First-principles data

the gas-phase dissociative electron attachment e⁻ + ZrO(OH)2 → Zr(OH)2⁻ + O by r2SCAN-D4//ωB97X-D3(BJ) (remark: not checked against measurements) -> thermochemical threshold at 0 K 7.09 eV
electron-induced loss of a singly charged bromine cation from gas-phase FeOBr leaving neutral FeO and 2 free electrons by PBE0-D3(BJ)//ωB97X-D3(BJ) (remark: not checked against measurements) -> thermochemical threshold at 0 K 15.19 eV
gas-phase dissociative electron attachment e⁻ + InEt2 → InEt + C2H5⁻ by CCSD(T)//ωB97X-D3(BJ) (remark: not checked against measurements) -> thermochemical threshold at 0 K 1.11 eV
SeO₂Br + Br⁻ channel of DEA to gaseous SeO₂Br₂ by r2SCAN-D4//ωB97X-D3(BJ) (remark: not checked against measurements) -> thermochemical threshold at 0 K -1.88 eV
gas-phase dissociative ionization e⁻ + n-C3F7 → C3F6 + F⁺ + 2 e⁻, parent molecule: heptafluoropropyl radical by ωB97M-V//ωB97X-D3(BJ) (remark: not checked against measurements) -> thermochemical threshold at 0 K 19.94 eV
electron-induced loss of a singly charged chlorine cation from gas-phase VCl₃(SH) leaving neutral VCl₂(SH) and 2 free electrons by CCSD(T)//ωB97X-D3(BJ) (remark: not checked against measurements; some of this molecule's thresholds have a large triples correction) -> thermochemical threshold at 0 K 16.29 eV
the gas-phase dissociative electron attachment e⁻ + AlH3(NCMe) → AlH2(NCMe) + H⁻, NCMe: acetonitrile by B2GP-PLYP-D3(BJ)//ωB97X-D3(BJ) (remark: not checked against measurements) -> thermochemical threshold at 0 K 2.86 eV
the gas-phase dissociative electron attachment e⁻ + Si(OMe)3(O2CH) → Si(OMe)3⁻ + O2CH by ωB97M-V//ωB97X-D3(BJ) (remark: not checked against measurements) -> thermochemical threshold at 0 K 4.08 eV
gas-phase dissociative electron attachment e⁻ + GaH2(OSiMe3) → GaH(OSiMe3)⁻ + H by r2SCAN-D4//ωB97X-D3(BJ) (remark: not checked against measurements) -> thermochemical threshold at 0 K 1.63 eV
the gas-phase dissociative electron attachment e⁻ + MoOCl(OEt) → MoCl(OEt)⁻ + O by CCSD(T)//ωB97X-D3(BJ) (remark: not checked against measurements; a large triples correction) -> thermochemical threshold at 0 K 5.36 eV
gas-phase dissociative ionization e⁻ + InMe2(CF3) → InMe2 + CF3⁺ + 2 e⁻ by ωB97M-V//ωB97X-D3(BJ) (remark: not checked against measurements) -> thermochemical threshold at 0 K 11.81 eV
OH⁻ formation from SiOCl(OH) by gas-phase DEA with loss of neutral SiOCl by PBE0-D3(BJ)//ωB97X-D3(BJ) (remark: not checked against measurements) -> thermochemical threshold at 0 K 3.47 eV
the gas-phase dissociative electron attachment e⁻ + TeMe(SH) → Te(SH) + CH3⁻ by PBE0-D3(BJ)//ωB97X-D3(BJ) (remark: not checked against measurements) -> thermochemical threshold at 0 K 2.22 eV
IrOCl⁺ formation from gas-phase IrOCl₂ (e⁻ + IrOCl₂ → IrOCl⁺ + Cl + 2e⁻) by B2GP-PLYP-D3(BJ)//ωB97X-D3(BJ) (remark: not checked against measurements; spin-contaminated) -> thermochemical threshold at 0 K 13.09 eV
dissociative electron capture by gaseous GaClBr to give GaCl⁻ and atomic bromine by B2GP-PLYP-D3(BJ)//ωB97X-D3(BJ) (remark: not checked against measurements) -> thermochemical threshold at 0 K 1.34 eV
gas-phase electron-impact dissociative ionization YBr + e⁻ → Br⁺ + Y + 2e⁻ by B2GP-PLYP-D3(BJ)//ωB97X-D3(BJ) (remark: not checked against measurements; includes a large, rough spin-orbit shift; an atom's spin-orbit lowering may be too small) -> thermochemical threshold at 0 K 16.33 eV